Calculated properties

HSE06 run on N on O's site in amorphous InGaZnO4 (cooled at 3 K/ps), at an O site originally bonded to Ga at 1.85 Å, Zn at 1.97 Å, Zn at 2.14 Å, In at 2.21 Å (remark: a learned potential made the glass; not checked against measurements, and a related check on crystals missed; a single hole may be bound too weakly; one site in one model) finished: transition level below conduction band (0/-1) = 0.98 eV, transition level above valence band (0/-1) = 1.56 eV